DFT results

When a regular Si-O bond near the interface of orthorhombic Hf0.5Zr0.5O2(100) on amorphous SiO2 (0.6 Å into the amorphous SiO2 from interface 1, total charge 0, reaction: among the atoms of Si-O + H2O, a step that breaks Hf-O, Hf-O and O-H and forms Hf-O and O-H) is calculated with HISS + transition-state theory with a kT/h prefactor (remark: one path at one site in one model; a more direct path may be much lower; not checked against measurements), the lg(k_f/s⁻¹), ZPE-corrected, at 125 °C is -10.2, the lg(k_f/s⁻¹), ZPE-corrected, at 400 °C is -0.5, the log10(k_rev/s⁻¹) with zero-point energy correction at 125 °C is 8.7 and the log10(k_rev/s⁻¹) with zero-point energy correction at 400 °C is 10.6. We ran RPBE + transition-state theory with a kT/h prefactor on a threefold-coordinated Si with a dangling bond and three Si neighbours near the interface of SiO2 with Si0.75Ge0.25(001) pseudomorphically strained to Si (0.8 Å into the Si0.75Ge0.25 from interface 2, total charge 0, reaction: Si-H → bare Si + H in a nearby bond) (remark: one path at one site in one model; the same calculation in HSE06 missed its lab check) and found that its lg(k_f/s⁻¹), ZPE-corrected, at 125 °C is -13.9 and its lg(k_f/s⁻¹), ZPE-corrected, at 400 °C is -2.7. When a Si dangling bond (backed by two O and one Si) near the interface of SiO2 on Si(001) (model 2) (0.9 Å into the amorphous SiO2 from interface 1, total charge +1, reaction: Si-H + H in a bond of the channel → bare Si + H2) is calculated with HISS + transition-state theory with a kT/h prefactor (remark: one path at one site in one model; the bonds that change differ from those named; the same calculation in HSE06 missed its lab check), the lg(k_f/s⁻¹), ZPE-corrected, at 125 °C is -5.9 and the lg(k_f/s⁻¹), ZPE-corrected, at 400 °C is 2.0. When dangling bond on a silicon atom with two Si and one O nearest neighbors, in the vicinity of the interface of the Si(001)/SiO2/HfO2 stack (0.5 Å into the Si from interface 4, the lower (001) face of Si against SiO2, total charge 0, reaction: Si-H → bare Si + H in a nearby bond) is calculated with RPBE + transition-state theory with a kT/h prefactor (remark: one path at one site in one model; the bonds that change differ from those named; the same calculation in HSE06 missed its lab check), the lg(k_f/s⁻¹), ZPE-corrected, at 125 °C is -18.8, the lg(k_f/s⁻¹), ZPE-corrected, at 400 °C is -5.6, the log10(k_rev/s⁻¹) with zero-point energy correction at 125 °C is 4.1 and the log10(k_rev/s⁻¹) with zero-point energy correction at 400 °C is 7.9. We ran HISS + transition-state theory with a kT/h prefactor on a Si dangling bond bonded to two C atoms and one N atom near the interface between nitrided SiO2 and 4H-SiC(11-20) (0.6 Å into the 4H-SiC from interface 2, total charge 0, reaction: Si-H → bare Si + H in a nearby bond) (remark: one path at one site in one model; the bonds that change differ from those named; the same calculation in HSE06 missed its lab check) and found that its lg(k_f/s⁻¹), ZPE-corrected, at 125 °C is -30.0, its lg(k_f/s⁻¹), ZPE-corrected, at 400 °C is -12.2, its log10(k_rev/s⁻¹) with zero-point energy correction at 125 °C is 6.4 and its log10(k_rev/s⁻¹) with zero-point energy correction at 400 °C is 9.3. When an O vacancy near the interface of amorphous HfO2 on amorphous In2O3 (6.5 Å into the amorphous In2O3 from interface 2, total charge +1, reaction: H in the O vacancy → the vacancy + H on a nearby anion) is calculated with HISS + transition-state theory with a kT/h prefactor (remark: one path at one site in one model; not checked against measurements), the lg(k_f/s⁻¹), ZPE-corrected, at 125 °C is -9.3, the lg(k_f/s⁻¹), ZPE-corrected, at 400 °C is 0.0, the log10(k_rev/s⁻¹) with zero-point energy correction at 125 °C is -14.7 and the log10(k_rev/s⁻¹) with zero-point energy correction at 400 °C is -3.2. When near-interface regular In–O bond, a-Al2O3 on a-InGaZnO4 (3.3 Å into the amorphous InGaZnO4 from interface 2, total charge 0, reaction: In-O + NH3 → In-NH2 + H-O) is calculated with r²SCAN+rVV10 + transition-state theory with a kT/h prefactor (remark: one path at one site in one model; not checked against measurements), the lg(k_f/s⁻¹), ZPE-corrected, at 125 °C is 1.4, the lg(k_f/s⁻¹), ZPE-corrected, at 400 °C is 6.3, the log10(k_rev/s⁻¹) with zero-point energy correction at 125 °C is 6.9 and the log10(k_rev/s⁻¹) with zero-point energy correction at 400 °C is 9.6. When near-interface regular Zn–O bond, a-HfO2 on a-InGaZn4O7 (0.2 Å into the amorphous HfO2 from interface 1, total charge 0, reaction: Zn-O + H2 → Zn-H + H-O) is calculated with HSE06 + transition-state theory with a kT/h prefactor (remark: one path at one site in one model; an end point may not be fully relaxed; the reactants have a lower arrangement; not checked against measurements), the lg(k_f/s⁻¹), ZPE-corrected, at 125 °C is 10.9 and the lg(k_f/s⁻¹), ZPE-corrected, at 400 °C is 11.9.